Br6Pb2Sn in C2/m by DD-RSH-CAM with spin-orbit coupling → computed excess of the least direct gap over the band gap by DD-RSH-CAM 0.29 eV
Al2Se3 in Cc by DD-RSH-CAM with spin-orbit coupling → computed excess of the least direct gap over the band gap by DD-RSH-CAM 0.01 eV
NaH2Se(SeH) in P21 by DD-RSH-CAM with spin-orbit coupling → computed excess of the least direct gap over the band gap by DD-RSH-CAM 0.00 eV
Al2As4SnZn in I-4 by DD-RSH-CAM with spin-orbit coupling → computed excess of the least direct gap over the band gap by DD-RSH-CAM 0.01 eV
H2Sr in Fm-3m by DD-RSH-CAM with spin-orbit coupling → computed excess of the least direct gap over the band gap by DD-RSH-CAM 2.40 eV
Bi2Cl3O3Y in C2/m by DD-RSH-CAM with spin-orbit coupling → computed excess of the least direct gap over the band gap by DD-RSH-CAM 0.42 eV
Br6In3Li in P21/c by DD-RSH-CAM with spin-orbit coupling → computed excess of the least direct gap over the band gap by DD-RSH-CAM 0.10 eV
Na2O5Si2 in Ccc2 by DD-RSH-CAM → computed excess of the least direct gap over the band gap by DD-RSH-CAM 0.12 eV
CaGa2I4 in C2/m by DD-RSH-CAM with spin-orbit coupling → computed excess of the least direct gap over the band gap by DD-RSH-CAM 0.13 eV
CF2Mo2 in P-3m1 by DD-RSH-CAM with spin-orbit coupling → computed excess of the least direct gap over the band gap by DD-RSH-CAM 0.05 eV
Ir3Sb2Ta3Zn in Imm2 by DD-RSH-CAM with spin-orbit coupling → computed excess of the least direct gap over the band gap by DD-RSH-CAM 0.18 eV
Ag2SiP2 in I-42d by DD-RSH-CAM with spin-orbit coupling → computed excess of the least direct gap over the band gap by DD-RSH-CAM 0.02 eV
Cu2Ga2SSe3 in C2 by DD-RSH-CAM with spin-orbit coupling → computed excess of the least direct gap over the band gap by DD-RSH-CAM 0.00 eV
demicheleite-(Br) (BiBrS) by DD-RSH-CAM with spin-orbit coupling → computed excess of the least direct gap over the band gap by DD-RSH-CAM 0.07 eV
H3NaSSe in P21 by DD-RSH-CAM with spin-orbit coupling → computed excess of the least direct gap over the band gap by DD-RSH-CAM 0.02 eV
I2Sn2Te in R-3m by DD-RSH-CAM with spin-orbit coupling → computed excess of the least direct gap over the band gap by DD-RSH-CAM 0.00 eV